Calculated properties

When KEuO2 (R-3m) is calculated with DFT (r2SCAN) (remark: the magnetic order is undecided), the largest atomic moment is 6.00 μB, the magnetisation is 1.04 T and the lead of parallel spins over the best other order is 0.0 meV per magnetic atom.